Calculated properties

W2NbB4 (space group Immm)
functional: r²SCAN
particle elongation (Gibbs–Wulff construction): 1.09
equilibrium crystal shape (ECS) flatness: 1.06
weighted surface energy of the Wulff shape: 2.28 J/m2
E_f of a 5 nm nanoparticle: -0.345 eV per atom
Wadell sphericity of the Wulff polyhedron: 0.90

W2AlB2 (space group P4/mbm)
functional: r²SCAN
calculated density: 12.76 g/cm^3
energy above the convex hull of competing phases: 4 meV per atom
E_coh: 6.72 eV per atom
total density of states (TDOS) at EF: 0.35 per eV per atom

MnGe2Se4 (space group R-3m), neutral V_Ge, at the Ge-rich extreme
functional: r²SCAN
formation energy E_f: 1.14 eV

Hf2ScN3 (space group P63/mmc)
functional: r²SCAN
calculated density: 10.55 g/cm^3
energy above the convex hull of competing phases: 119 meV per atom
E_coh: 7.15 eV per atom
total density of states (TDOS) at EF: 0.23 per eV per atom